First-principles data

formula; symmetry; case; method; result
YCd2SbO6; R3; under +0.75% shear between [0001] and [11-20]; r2SCAN; lowest optical phonon at the zone centre (negative if imaginary) 89.38 cm⁻¹
ZrTiMo intermetallic; P3m1; -; PET-OMAD-S (machine-learned potential); volume 17.4 Å³ per atom
In4GaPAs4; Imm2; -; optPBE-vdW; formation energy -0.23 eV per atom
SrNi2Si2N; I4/mmm; -; MACE-MPA-0 (machine-learned potential); "shear modulus (Hill average) 40.25 GPa; Young's modulus (Hill average) 104.9 GPa; elastic constant C11 135.5 GPa; elastic constant C12 44.99 GPa; elastic constant C13 70.82 GPa; elastic constant C33 169.5 GPa"